| Formula | Space group | System | Method | Volume per atom [Å^3/atom] |
|---|---|---|---|---|
| CoNbSe4 | P-6m2 | -1.5% biaxial strain in the (0001) plane | rev-vdW-DF2 | 19.2 |